Calculated properties

DFT (r2SCAN) predicts that cation-substituted wurtzite AlN with 25 Mg and 25 Hf atoms per 100 cation sites and the dopants filling neighboring c-plane layers one at a time (Al24Mg12Hf12N48 supercell, zero stress) has a piezoelectrically stiffened longitudinal sound velocity along the c axis of 7.04 km/s.
RPBE on r2SCAN geometries predicts that Ir incorporated on the C sublattice in Al1 C1 Ti2 (P63/mmc) (remark: not checked against measurements) has a defect formation energy of dissolved Ir, carbon chemical potential from diamond, Ir from its bulk of 4.73 eV.